{"formula": "Zr2RuHg", "sg": "P4/mmm", "xc": "PBEsol", "cell volume per atom [Å³/atom]": 18.9}